Crystal; Space group; System; Functional; Remark; Result
a-Ga-Zn-O (cation ratio Ga:Zn = 1:2); -; "Zn atom (bonded to 4 O; to 5 O without the defect; 2.03 Å from the defect) at an O vacancy (charge 0; the missing O was bonded to 2 Ga and 1 Zn; nearest metals Ga at 1.5 Å, Ga at 1.6 Å, Zn at 2.0 Å, Zn at 2.7 Å and Zn at 3.6 Å)"; DFT (r2SCAN); "not checked against measurements; a learned potential made the glass; with the core hole its sign may differ"; "initial-state Zn 1s core-level binding energy shift relative to the Zn average in the defect-free film 0.90 eV; initial-state contribution to the Zn 1s binding energy shift, referenced to the same atom with no defect present 0.90 eV"
Si–N bond cleavage in the silicon oxynitride cluster model Si(OSiH3)3-NHSiH3 by HF in aqueous solution; -; explicit solvation by 3 further H2O, 1 mol dm⁻³ etchant, by an associative mechanism; r2SCAN-D4/SMD//B3LYP-D4; this method missed its lab check; free energy of the product complex with respect to the isolated reactants at 25 °C -13.5 kJ mol⁻¹
ZnO; -; gallium on the zinc site, in the q = +1 charge state; DFT (r2SCAN); -; Ga off-site displacement Δr 0.00 Å
reaction Ru(cymene)(chd)* → Ru(cyclo[CH2CHCHCHCHCH])(cymene)* + H* on Ru(0001) precovered with 5.7 NH per nm²; -; 1.59 nm² cell, chd: 1,3-cyclohexadiene, cymene: p-cymene; harmonic transition-state theory on rev-vdW-DF2; "this method missed its lab check on clean surfaces' barriers; may be too fast, as any rise to the separated fragments isn't counted"; "lg(k_fwd/s⁻¹) at 200 °C 4.9; lg(k_fwd/s⁻¹) at 300 °C 6.1; lg(k_fwd/s⁻¹) at 400 °C 7.0"
amorphous InGaZnO4 quenched at 3 K/ps; -; "O atom (bonded to 1 Ga and 2 Zn; 3.97 Å from the defect) at an O vacancy holding two H (charge +2; as one H on metal and a hydroxyl; the missing O was bonded to 2 In and 1 Ga; nearest metals Ga at 1.9 Å, In at 2.0 Å, In at 2.3 Å, Ga at 3.3 Å and Zn at 3.6 Å)"; DFT (r2SCAN); "not checked against measurements; a learned potential made the glass; without the cell's charged background, about 0.2 eV higher per unit of positive charge; with the core hole its sign may differ"; "initial-state O 1s core-level binding energy shift relative to the O average in the defect-free film -0.30 eV; initial-state contribution to the O 1s binding energy shift, referenced to the same atom with no defect present -0.02 eV"
pseudomorphic Nb overlayer on Pt(100); -; -; RPBE; the same calculation in r2SCAN+rVV10 missed its lab check on wetting; "ΔEf (ML 1) per atom vs. unstrained bulk metal, negative for wetting -0.27 eV; energy change per atom on transferring metal from its unstrained bulk to monolayer 2 -0.29 eV; energy change per atom on transferring metal from its unstrained bulk to monolayer 3 0.28 eV; excess surface energy of the monolayer-covered substrate over the bare substrate, bulk-metal reference -0.54 J/m²; adsorption energy per atom of the first monolayer, free-atom reference (positive = exothermic) 6.66 eV; first-monolayer subsurface energy relative to the surface overlayer, per atom (negative if burial is favoured) -1.71 eV"
vacancy-compensated La-doped Pca2₁ Hf0.5Zr0.5O2, La on 6.25% of cation sites and vacancies on 1.56% of O sites; -; (001) film, εxx = εyy = +1%, single SQS cell (Hf15Zr15La2O63), lowest unconstrained switching pathway found, 32 f.u. switched; r2SCAN+rVV10; -; "cell volume per cation at the saddle point 34.87 Å^3; theoretical band gap (at the transition state) 4.0 eV"
pair of neutral He and La atoms in vacuum; -; positive sign corresponds to δ+ on La, lowest electronic state obtained; scalar-relativistic r2SCAN; -; "μ(R = 0.8 Å) 0.67 D; μ(R = 0.9 Å) 1.35 D; μ(R = 1 Å) 1.74 D; μ(R = 1.1 Å) 1.86 D; μ(R = 1.2 Å) 1.75 D; μ(R = 1.3 Å) 1.52 D"
amorphous In-Zn oxide (In:Zn = 1:3); -; "Zn atom (bonded to 4 O; 2.56 Å from the defect) at interstitial H (charge +1; as a hydroxyl; nearest metals Zn at 2.5 Å, Zn at 2.5 Å, Zn at 2.6 Å, Zn at 2.6 Å and Zn at 2.6 Å)"; DFT (r2SCAN); "such values missed their lab check; a learned potential made the glass; includes a lasting rearrangement of the glass; the sign means little, as η is near 1"; "C_Q(⁶⁷Zn) -10.7 MHz; electric field gradient asymmetry parameter 0.99"
Mo3S4; R-3; at the r2SCAN equilibrium geometry; r2SCAN + SOC + Boltzmann transport with a constant mean free path; "the same calculation in r2SCAN missed its lab check; the mean Hall coefficient's sign depends on the scattering that is assumed"; "initial slope dρ_H/dB of the ordinary Hall resistivity for B ∥ a at 295 K (negative if electron-like) -2.96 ×10⁻¹⁰ m³/C; RH (ordinary, B → 0, B ∥ c, T = 295 K, negative if electron-like) 2.28 ×10⁻¹⁰ m³/C; direction-averaged ordinary low-field Hall coefficient RH at 295 K (negative for electrons) -1.22 ×10⁻¹⁰ m³/C"
gaseous Nb(OH)3; -; name: trihydroxoniobium; ωB97X-D3(BJ); a ground state's spin is unsure; "Hirshfeld charge of the niobium atom 0.56 e; charge on each hydroxyl ligand (Hirshfeld) -0.19 e"
gas-phase dissociative ionization e⁻ + RuCp(allyl)(CO) → RuCp(allyl)⁺ + CO + 2 e⁻; -; -; ωB97M-V//ωB97X-D3(BJ); not checked against measurements; thermodynamic threshold (T = 0 K) 8.63 eV